First-principles data

crystal & symmetry & theory & volume [Å^3/atom] \\
\hline
LiNi(SO₄)(OH) & P1̄ & r²SCAN+U & 10 \\